1. OH-terminated a-HfO2 (6.7 groups/nm²) with MoOCl4 dissociatively chemisorbed as MoOCl3* + Cl*, reaction MoOCl3* + H2 → MoHCl3(OH)* (with further changes of bonds), 1.19 nm² surface unit cell: r2SCAN+rVV10 (remark: not checked against measurements; one patch of a glass that a learned potential made; other bonds change too; the precursor's own reaction is doubtful; the reference surface relaxed to a lower form) activation barrier (from the adsorbed state) 1.81 eV, transition-state energy (relative to the separated reactants) 1.78 eV, reaction energy (from the separated reactants to the adsorbed products, with the surface annealed) 0.15 eV
2. silicon (100)-(2×1) with a single chlorine on each dimer atom, etch step Cl2(g) → Cl (held as an anion, near the surface but with no covalent bond to it) + Cl (on the site's own Si and its neighbour Si), with the surface's Si-Si (the named bond) parted (the first reaction of Cl2 near the Si-Si dimer bond of (*Ge)(*Si)(*SiCl)SiCl; Ge in place of one of the site's Si neighbours), surface unit cell of 1.18 nm²: rev-vdW-DF2//r2SCAN+rVV10 (remark: r2SCAN+rVV10 missed its lab check on barriers; another bond may react more easily) activation barrier (from the adsorbed state) 0.55 eV, transition-state energy (relative to the separated reactants) 0.39 eV, reverse barrier 0.58 eV, overall barrier (largest rise from any state to a later one) 0.55 eV
3. hydroxylated α-quartz SiO2(0001) (9.7 geminal silanols/nm²), etch step (*O)SiF3 + HBr(g) → *OH + SiBrF3(g) (HBr breaking the last Si-O back bond; once the site has reacted with 1 HF), 1.44 nm² supercell: HSE06-D3(BJ)//r2SCAN+rVV10 (remark: r2SCAN+rVV10 missed its lab check on barriers) activation barrier (from the adsorbed state) 1.58 eV, transition-state energy (relative to the separated reactants) 1.31 eV, reverse barrier (from the adsorbed products) 1.42 eV, overall barrier (largest rise from any state to a later one, desorption included) 1.58 eV
4. Si0.5Ge0.5(100)-(2×1), with one H on each dimer atom, etch step (*Ge)(*Si)SiF2 + HF(g) → (*Ge)SiF3 + *SiH (HF breaking the Si-Si back bond; once the site has reacted with 1 HF), at the Si that starts bonded to F at 1.60, F at 1.61, Si at 2.35 and Ge at 2.39 Å, whose 2.35 Å bond breaks, 1.22 nm² cell: rev-vdW-DF2//r2SCAN+rVV10 (remark: r2SCAN+rVV10 missed its lab check on barriers; one random arrangement of the alloy) activation barrier (from the adsorbed state) 1.44 eV, transition-state energy (relative to the separated reactants) 1.19 eV, reverse barrier 2.31 eV